PW6B95-D3(BJ)//ωB97X-D3(BJ) gives the gas-phase reaction CH3CH2SH + Si(CH3)(OSiH3)3 → CH4 + Si(OSiH3)3(SCH2CH3) (second reactant: a molecular model of a methyl; surface modeled: a low-k organosilicate) (remark: not checked against measurements) an activation enthalpy at 298 K (from separated reactants, singlet path) of 216.7 kJ/mol.
HSE06 on r²SCAN geometries gives a Zn atom (bonded to 5 O; 3.81 Å from the defect) at an O vacancy holding two H (charge 0; as two H on metals; the missing O was bonded to 1 Ga and 2 Zn; nearest metals Zn at 1.8 Å, Zn at 1.9 Å, Ga at 2.4 Å, Zn at 3.3 Å and Ga at 3.3 Å) in In-Ga-Zn oxide (amorphous, 1:1:4 metal atomic ratio) (remark: such values missed their lab check; a learned potential made the glass; the sign means little, as η is near 1) a quadrupole coupling C_Q of ⁶⁷Zn of -16.4 MHz.
r²SCAN + T-matrix and Boltzmann transport gives W<sub>Zn</sub> in ZnInGaO<sub>4</sub> (space group #160) (ordered structure, +4 charge state, defect concentration 1×10²⁰ cm⁻³, electron-phonon scattering neglected) (remark: this method missed its lab check on dopants that give free carriers; the defect's scattering is probably a little low; the real, disordered material conducts heat much less well) a mean phonon-defect scattering rate from the force-constant change alone (0.5 THz) of 0.11 ns⁻¹, a mean phonon-defect scattering rate from the force-constant change alone (1 THz) of 1.9 ns⁻¹, a mean phonon-defect scattering rate from the force-constant change alone (1.5 THz) of 13 ns⁻¹, a mean phonon-defect scattering rate from the force-constant change alone (2 THz) of 100 ns⁻¹, a mean phonon-defect scattering rate from the force-constant change alone (3 THz) of 120 ns⁻¹ and a mean phonon-defect scattering rate from the force-constant change alone (4 THz) of 140 ns⁻¹.
r²SCAN with semicore states predicts that a Ga atom (bonded to 5 O at 1.86 to 2.05 Å) in amorphous In-Ga-Zn oxide (In:Ga:Zn = 3:1:1) (defect-free, quenched sample 2) (remark: such values missed their lab check; a learned potential made the glass; the sign means little, as η is near 1) has a quadrupole coupling C_Q of ⁷¹Ga of 7.8 MHz.
r²SCAN+rVV10 gives a free-standing (-101) film of 10 cation layers cut from monoclinic (P21/c) Hf0.5Zr0.5O2 (Hf and Zr in alternate planes, bare) (remark: the same calculation in HSE06 missed its lab check; the k-mesh can miss a band edge) an ionisation energy (from the bulk band edge, mean of both faces) of 6.89 eV.
r²SCAN+rVV10 predicts that initially bare Mo(110), after adsorbing 4.8 F per nm² (0.84 nm² cell) has a mean Bader charge (added F bonded to 3 Mo) of -0.75 e and a mean F-Mo bond length (added F bonded to 3 Mo) of 2.238 Å.
optB88-vdW//PBE0-D3(BJ) predicts that the gas-phase reaction SiCl3OCH(CH2N(CH3)2)(CH3) → CH3N(CH3)CH2CHCH2 + SiCl3OH (remark: the same calculation in ωB97M-V missed its lab check on main-group barriers) has an activation enthalpy at 298 K (one step) of 194.3 kJ/mol.
ωB97X-D3(BJ) predicts that the transition state of the gas-phase reaction Ti(N(CH3)2)4 + C6H5OH → Ti(OC6H5)(N(CH3)2)3 + HN(CH3)2 (singlet path; second reactant: a molecular model of a phenolic hydroxyl; surface modeled: an oxidised carbon mask, or a resist) has a H-N distance (forming bond) of 1.41 Å and a H-N Mayer bond order (forming bond) of 0.30.
ωB97M-V//ωB97X-D3(BJ) gives the gas-phase dissociative electron attachment e⁻ + Ni(allyl)2 → Ni(allyl) + allyl⁻ (remark: not checked against measurements) a thermochemical threshold energy at 0 K of 2.77 eV.
HSE06 ΔSCF on r²SCAN+rVV10 geometries gives an Al atom (in C2H6Al; bonded to 2 C, and to 2 O of the surface) of reacted AlMe3 (split into C2H6Al (on O) and CH3 (on Si)) on amorphous SiO2 with 4.1 OH per nm² (coverage 0.69 per nm²) (remark: its lab check passed, but had no case like this; one small patch, and a learned potential made the glass; the surface is metastable, as it has a lower form; its calibration, in a metal, may not carry over; other products may be lower) a core-level Al 2p3/2 binding energy (from the vacuum level of the adsorbate-free surface, calibrated to one measured line) of 79.07 eV.
r²SCAN with semicore states predicts that an O atom (bonded to 1 Ga and 3 Zn at 1.81 to 2.08 Å) in amorphous Ga-Zn oxide (Ga:Zn = 1:1) (defect-free, quenched sample 2) (remark: such values missed their lab check; a learned potential made the glass) has a quadrupole coupling C_Q of ¹⁷O of 3.08 MHz.
r²SCAN + Landauer transport gives the fcc Cu(111) / bcc Mo(110) junction (stack order bottom → top, 11:9 coincidence-lattice match, strained by at most 1%, twist angle 5° between consecutive crystals' close-packed rows) (remark: this method missed its lab check; an idealized interface) a specific resistance of 1.41 fΩ m², a mean electron reflection probability (incident from the lower Cu) of 60.6 %, a mean electron reflection probability (incident from the upper Mo) of 63.1 % and a Landauer conductance per area of 0.4374 ×10¹⁵ S/m².